First-principles data

Task: estimate the rev-vdW-DF2 result for IrSnTe4 (space group P2/m) (remark: without LO-TO splitting).
Answer: maximum zone-center phonon frequency (no LO-TO splitting) 164 cm^-1

Q: What does PET-OMAD-S+D3(BJ) (machine-learned potential) give for Ba3Bi2P4 (space group C2/c)?
A: The E_f is -0.61 eV/atom.